Calculated properties

## zinc-blende GaAs (F-43m), B on Ga's site next to a vacancy of As, charge +3, atom: Ga with 3 As at 2.39 Å, 3.0 Å from the defect
r2SCAN ΔSCF results
remark: such values missed their lab check, which had only other elements; one k-point can split like atoms by about 0.3 eV
initial-state contribution to the Ga 2p core-level shift relative to the perfect crystal: 1.19 eV